Calculations on ZrPt2Cu (I4/mmm) with SevenNet-0 (machine-learned potential) yield a frequency of the lowest Γ-point optical mode (negative values denote imaginary frequencies) of 85.55 cm-1.
Calculations on GeScSbSe (No. 156) with SevenNet-l3i5+D3(BJ) (machine-learned potential) yield a mean atomic volume of 28.2 Å3/atom.
Calculations on SrMgZnAl2 (No. 119) with r2SCAN yield a ΔE_f of -0.18 eV atom⁻¹.
Calculations on Lu2BiAsO8 (C2) (on the lattice of Lu2BiSbO8) with PBEsol (remark: doubtful) yield a mean high-frequency relative permittivity of 5.367 and a n_∞ (orientational average) of 2.317.
Calculations on Ca2FeO3 (No. 164) with HSE06 yield a mean atomic volume of 12.4 Å3/atom.
With PET-OMat-S (machine-learned potential), we obtain for Ca2Ni3P4 (No. 115) a mean atomic volume of 15.5 Å3/atom.
Calculations on Al2CO (No. 166) with HSE06 yield a theoretical lowest direct band-gap energy E_dir of 1.764 eV.
With r2SCAN, we obtain for CoGe (No. 62) (-1% (010) biaxial strain) (remark: without LO-TO splitting) a highest Γ-point phonon frequency of 308 cm-1.
Calculations on TlHI2 (I4/mcm) with r2SCAN yield an electron effective mass of 0.28 m_e.
With MACE-MPA-0 (machine-learned potential), we obtain for TaNbTi (Imma) (on the lattice of TaNbMn) (remark: without LO-TO splitting) a highest Γ-point phonon frequency of 428 cm-1.
With LDA, we obtain for Cd2Zn3O5 (No. 160) a ΔE_f of -1.37 eV atom⁻¹.
Calculations on CsSbTeO6 (No. 149) with PBEsol yield a Debye temperature (elastic) of 280.2 K.